| Crystal | Space group | Case | Theory | Surface energy [J/m²] |
|---|---|---|---|---|
| Ba2Mg15Al2 | R-3m | (21-31) surface | r2SCAN+rVV10 | 0.84 |